Calculated properties

Calculations on a Zn atom (bonded to 5 O at 1.97 to 2.17 Å) in amorphous InGaZnO4 (non-defective cell, melt-quench realization 8) with r2SCAN with semicore states (remark: such values missed their lab check; a learned potential made the glass) yield a ⁶⁷Zn NMR quadrupolar coupling parameter C_Q of -16.1 MHz.